Simulation summary

- SnAu2Pd [F-43m, #216]: r2SCAN density of states N(E) averaged over approximately EF ± 0.2 eV 0.349 states/eV per atom, ⟨vF⟩ 9.133 10⁵ m/s
- IrTiO4 [I-4m2, #119], uniaxial ε_[110] = +2%, ε⊥ = 0: PBE density of states N(E) averaged over approximately EF ± 0.2 eV 0.637 states/eV per atom, total energy per atom referenced to zero strain 4.451 meV/atom, axial stress under uniaxial loading (tensile positive) 5.845 GPa
- TiPtN2 [R-3m, #166], at a pressure of 15 GPa: r2SCAN density of states N(E) averaged over approximately EF ± 0.2 eV 0.613 states/eV per atom, ⟨vF⟩ 3.891 10⁵ m/s
- Al2CuAg [P-6m2, #187], -1% biaxial strain parallel to (0001): PBE density of states N(E) averaged over approximately EF ± 0.2 eV 0.235 states/eV per atom, average of the two in-plane principal stresses (tension taken as positive) -2.125 GPa
- Ta4BC [I422, #97]: PBEsol density of states N(E) averaged over approximately EF ± 0.2 eV 0.489 states/eV per atom
- B2 CoFe [Pm-3m], +1% biaxial strain in the (001) plane: PBE density of states N(E) averaged over approximately EF ± 0.2 eV 0.719 states/eV per atom, ⟨vF⟩ 3.830 10⁵ m/s, spin polarization near EF -56.40 %, maximum site-projected spin moment 2.788 μ_B, total energy per atom referenced to zero strain 1.893 meV/atom, average of the two in-plane principal stresses (tension taken as positive) 2.748 GPa [experiment: unstrained CoFe (ordered CsCl type, Pm-3m): ordered moment 3.05 μB (for Fe, approximate)]
- AuCuTe [Cmcm, #63]: WC density of states N(E) averaged over approximately EF ± 0.2 eV 0.225 states/eV per atom
- Mo2Zr3N5 [R-3m, #166]: PBE density of states N(E) averaged over approximately EF ± 0.2 eV 0.494 states/eV per atom